DD-PBE0 on HSE06 geometries run on monoclinic ZrO2 (P21/c), vanadium (V, which isn't a vacancy) on Zr's site, charge 0, spin 1/2, about C1 symmetry, nucleus: V with 6 O at 1.76 to 2.35 Å, part of the defect and with the most spin (remark: transition-metal guests' couplings missed their lab check; the orbital term is left out, and may be large) finished: isotropic hyperfine constant a_iso of vanadium-51 = -125 MHz, ⁵¹V anisotropic hyperfine coupling constant b (A∥ = A_iso + 2b) = -108 MHz
r2SCAN + one-dimensional multiphonon theory with HSE06 coupling run on β-gallium sesquioxide (C2/m, No. 12), vacancy–Ti complex (V_O–Ti_Ga), 6 O around the Ga site (mean 2.00 Å) and 3 Ga around the O site (mean 1.87 Å), M = 1 μ_B for charge +2, 0 μ_B for charge +1, charge +2 in its metastable form (remark: one charge is never the lowest (negative U); the pair isn't bound at some charges; the host also self-traps holes; the repulsion is overstated; such values missed their lab check badly, and real capture can be far faster) finished: direct nonradiative multiphonon hole capture cross section at room temperature, initial charge state +1 = 1.9e-20 cm²
r2SCAN+rVV10 run on pristine Ti(0001), surface Ti atom (bonded to 2 H and 9 Ti, and to 2 C of the adsorbate; 0.5 Å above the adsorbate-free surface's top heavy atom) beside reacted SiMe3(NHSiMe3) (split into C6H12NSi2 (on Ti) and 7 × H (on Ti)), θ = 0.84 nm⁻² (remark: other products may be lower) finished: Ti-H bond length (min) = 1.93 Å, longest Ti–H bond length = 1.95 Å, minimum Ti–Ti bond length = 2.84 Å, max. Ti-Ti bond distance = 3.25 Å, shortest surface–adsorbate Ti–C distance = 2.13 Å, maximum Ti–C bond distance to the adsorbate = 2.14 Å
r2SCAN+rVV10 + harmonic transition-state theory on rescaled r2SCAN geometries and vibrations run on titanium monoaluminide (P4/mmm, No. 123), interstitial Br (Br_i) diffusion, along the [001] axis of maximum diffusivity (remark: not checked against measurements; run without spin, though r2SCAN would give the crystal moments; most of the impurity would be trapped at vacancies, so a measured diffusivity would be lower) finished: log₁₀ D (D in m²/s) at 100 °C = -29.1, log₁₀ D (D in m²/s) at 400 °C = -18.7, log₁₀ D (D in m²/s) at 800 °C = -13.9, apparent activation energy of the diffusion coefficient at 400 °C = 1.72 eV, log₁₀[D₀/(m² s⁻¹)] at 400 °C = -5.9
HISS run on Si dangling bond (backed by two Si and one Ge) with added Cl near the interface of SiO2 on Si0.5Ge0.5(001) strained to Si, distance from interface 2 into the Si0.5Ge0.5: 0.8 Å (remark: one site in one model; shallow levels aren't counted; a lower structure may be missing) finished: stable charge state for EF from EV to EC in Si0.5Ge0.5 = 0.00 e
HISS run on interstitial H near the interface of pseudomorphic Si on Si0.75Ge0.25(001), 4.1 Å deep in Si0.75Ge0.25 from interface 1, bonded to 2 Si in the +1 charge state and to 1 Si in the -1 state (remark: one site in one model; a metastable level in HSE06; the same calculation in HSE06 missed its lab check) finished: energy of the +1/0 transition level relative to the valence-band edge of Si0.75Ge0.25 = 0.95 eV, energy of the 0/-1 transition level relative to the valence-band edge of Si0.75Ge0.25 = 0.60 eV
r2SCAN+rVV10 run on hydroxylated α-cristobalite SiO2(101) (single silanols, 4.9 OH/nm²), reaction O-GaEt2* + H2 → O-GaHEt* + C2H6 (co-reactant's ligand exchange; following O-H* + GaEt3 → O-GaEt2* + C2H6; the grafted Ga is bonded to one O and one OH of the surface), 1.63 nm² surface cell (remark: charges from the smooth valence density) finished: Bader atomic charge on the reacting Ga centre at the saddle point = 1.44 e, Bader atomic charge on the reacting C centre at the saddle point = -0.39 e
r2SCAN+rVV10//rev-vdW-DF2 run on adsorbed CH3CH2CH2CH → adsorbed CH3CH2CH2C + adsorbed H on η2-CuAl(001) with Al/Cu termination, lattice axes labelled so that b < c < a (remark: the same calculation in rev-vdW-DF2 missed its lab check) finished: intrinsic activation energy of the surface step, from the adsorbed reactant = 1.49 eV
RPBE//r2SCAN+rVV10 run on hydroxylated bixbyite In2O3(111), with 3.4 bridging OH per nm², etch step *In + *OH + HF(g) + H2O(g) → *In-F + H2O(g) + H2O(g) (HF turning OH into H2O, with H2O as the proton's relay), 1.78 nm² cell (remark: not checked against measurements) finished: coadsorption energy E_coads of both reactant molecules (negative = bound) = -1.04 eV, ΔE (separated reactants → separated products) = -0.48 eV, energy of the adsorbed products relative to the separated reactants = -1.18 eV
r2SCAN+rVV10 run on shorted thin-film capacitor of wurtzite-structured Ga0.67Sc0.33N(0001) with Si-terminated NiSi2(111) as top and bottom electrodes, 8 cation planes thick, ordered alloy with zigzag chains of the rarer cation, fluorite-type NiSi2 strained to fit the film, abrupt single-domain model, planes counted from the interface that the polarization points away from (remark: not checked against measurements) finished: DOS(EF) of cation plane 1 = 0.0086 per eV per cation, DOS(EF) of cation plane 2 = 0.0014 per eV per cation, DOS(EF) of cation plane 3 = 0.00017 per eV per cation, DOS(EF) of cation plane 4 = 5.2e-05 per eV per cation, DOS(EF) of cation plane 5 = 0.00017 per eV per cation, DOS(EF) of cation plane 6 = 0.0011 per eV per cation
ωB97M-V/SMD//B3LYP-D4 run on second intermediate in the aqueous cleavage of the Si-O bond of Si-OH at a corner of the cage Si4O6, whose other corners bear H (a cluster model of SiO2) by water, 3 further explicit waters, in pure water, associative path; at this point: adduct finished: WBI of the Si–O bond to the leaving group = 0.54, IAO partial charge of the central Si = 1.86 e, IAO-derived partial atomic charge on the O being displaced = -0.83 e
PBEsol on rescaled r2SCAN geometries run on tantalum monoarsenide (I41md, No. 109), freestanding (001) thin film (t = 4.1 nm), 28-atomic-layer slab, asymmetrically terminated, topmost layer Ta (remark: this method missed its lab check on elements' work functions; the relaxation wasn't fully converged) finished: mean work function φ (upper and lower surfaces) = 4.63 eV
optB86b-vdW on r2SCAN geometries run on zirconium(IV) carbide (Fm-3m, No. 225), Os impurity, element-rich limits at μi = μi(pure element) or where a vacancy formation energy reaches zero, other compounds neglected (remark: the same calculation in r2SCAN missed its lab check; this route is in doubt) finished: Q (V_Zr mechanism, equilibrium, Zr-rich, from the most stable site) = 10.97 eV, C-rich equilibrium activation enthalpy of diffusion via V_Zr, with its most stable site as the zero of energy = 9.78 eV
r2SCAN+rVV10 run on (001) surface of SnF4, top Sn atom (originally bonded to 6 F) carrying 1 acnac (the surface has 1 F fewer; acnac = 4-iminopent-2-en-2-olate), surface unit cell of 1.65 nm² finished: Sn Bader charge = 2.73 e, total net charge on the ligands (Bader) = -0.37 e, displacement of the Sn atom away from the surface = 0.38 Å, shortest Sn-surface bond distance, d_min = 2.12 Å, number of unbroken bonds between the Sn atom and the surface = 4
rev-vdW-DF2 run on the reaction Ru(chd)(CO)3(g) + 1/3 O3(g) → Ru(s) + C6H6(g) + 3 CO(g) + H2O(g), chd: 1,3-cyclohexadiene (remark: this method missed its lab check, putting depositions too far uphill) finished: electronic energy change of the reaction, ΔE = -0.26 eV, free energy change of the reaction at 200 °C, 1 bar of each gas = -2.98 eV, free energy change of the reaction at 300 °C, 1 bar of each gas = -3.51 eV, free energy change of the reaction at 400 °C, 1 bar of each gas = -4.03 eV
DLPNO-CCSD(T)/CBS//B3LYP-D4 plus ωB97M-V/SMD solvation run on HO2⁻ oxidation of the Si–C bond of the low-k organosilicate model cluster Si(OH)2F–CH3 in water, with 3 extra water molecules treated explicitly, 1 mol L⁻¹ etchant, oxidation via a multistep mechanism (remark: this method missed its lab check) finished: G(reactant complex) − G(separated reactants) at 25 °C = -16.5 kJ mol⁻¹, ΔG of TS1 for Si-O bond formation at 25 °C with respect to the separate reactants = 18.8 kJ mol⁻¹, ΔG(separated reactants → intermediate adduct) at 25 °C = -8.3 kJ mol⁻¹, Gibbs energy of TS II relative to the separated reactants, C–O bond formation, Si–C bond cleavage, O–O bond cleavage and H transfer, 25 °C = 87.9 kJ mol⁻¹, Gibbs free energy change from the separated reactants to the product complex at 25 °C = -349.1 kJ mol⁻¹
HISS run on rhombohedral LaAlO3 (R-3c), Fe on Al's site, net spin 5 μB at charge 0 and 4 μB at charge -1 (remark: from an extrapolated curve; such barriers missed their lab check, and real ones can be far lower) finished: Eb,n (classical, CC diagram, q = 0 before capture) = 0.27 eV
PBEsol on HSE06 geometries run on zirconium(IV) silicate (I41/amd, No. 141), vacancy–Al complex (V_O–Al_Si), charge +2, spin 1/2, about C1 symmetry, nucleus: Zr with 8 O at 2.10 to 2.28 Å, 2.24 Å from the atom with the most spin (remark: the isotropic part is numerically unsure by about 3 MHz; the isotropic part lacks core polarization) finished: ⁹¹Zr isotropic hyperfine coupling constant = 9.57 MHz
harmonic transition-state theory on RPBE//rev-vdW-DF2 run on surface reaction CH3OH_ads → CH2OH_ads + H_ads on Mo(321) with 2.7 × 10¹⁴ cm⁻² of preadsorbed CH2CHCH2, 1.11 nm² surface supercell (remark: the layer rearranges into a higher form than its reference, and a lower one may exist) finished: lg(k_rev/s⁻¹) at 300 °C, site-normalised, unit coverages = 1.4
hybrid DFT (HSE06) run on dangling bond on nitrogen bridging two silicon atoms, with fluorine introduced, near the interface of a Si3N4 film on (001)-oriented Si, distance from interface 2 into the amorphous Si3N4: 4.1 Å (remark: one site in one model; shallow levels aren't counted; a lower structure may be missing) finished: Fermi-level-independent charge state within the band gap of Si = 0.00 e
r2SCAN+rVV10 + transition-state theory with a kT/h prefactor run on DB_In (back bonds to 2 P + 1 O) near the Al2O3/InP interface on the In-terminated (001) face of InP, 0.4 Å into the InP from interface 2, the lower cation-terminated (001) face of InP against Al2O3, total charge 0, reaction: In-H + H′2 → In-H′ + HH′ (remark: one path at one site in one model; the products have a lower arrangement; not checked against measurements) finished: log10 k_−1 (k_−1 in s⁻¹, reverse step, ZPE-corrected) at 125 °C = 8.2, log10 k_−1 (k_−1 in s⁻¹, reverse step, ZPE-corrected) at 400 °C = 10.4
ωB97M-V/C-PCM//B3LYP-D4 run on SiH(SiH3)2-H + HF (Si-H cleavage in water, Si cluster model), with 2 extra explicit water molecules and 1 M etchant, via an associative route (remark: this method missed its lab check; the change with temperature is unreliable) finished: decadic logarithm of the Eyring–Polanyi rate per bond in s⁻¹ at 80 °C with etchant at 1 mol dm⁻³ = -9.2
DFT (LDA) run on perovskite SrHfO3 with 2 substitutional Er_Hf and 1 V_O in 8 formula units, lowest-energy configuration found, zero stress, space group Pm (remark: not checked against measurements; 4f levels left out) finished: theoretical bandgap energy = 2.76 eV
r2SCAN-D4/SMD//B3LYP-D4 run on aqueous cleavage of the Si-H bond of Si(OH)-H on an edge of a ten-atom cage cut from silicon and capped with H, as on a (100) face (a cluster model of silicon) by water (helped by NH3), with 3 extra explicit water molecules and 1 M etchant, via an associative route (remark: this method missed its lab check; rough, as its top isn't a saddle) finished: Gibbs energy of activation at 25 °C taken as the largest increase from the reactants or any preceding minimum = 68.7 kJ mol⁻¹, decadic logarithm of the Eyring–Polanyi rate per bond in s⁻¹ at 25 °C with etchant at 1 mol dm⁻³ = 0.8